| formula | theory | valence band offset (BaZnF$_{4}$ relative to As$_{2}$Te$_{3}$) [eV] | conduction band offset (BaZnF$_{4}$ relative to As$_{2}$Te$_{3}$) [eV] |
|---|---|---|---|
| BaZnF$_{4}$(110)/As$_{2}$Te$_{3}$(001) | r2SCAN+rVV10 with HSE06 band edges | -3.62 | 2.88 |